AlCuF₆ (P2₁/c) by PBE -> ΔE_f -2.41 eV/atom
AlKRb₂F₆ (I-4) by HSE06 -> ΔE_f -3.26 eV/atom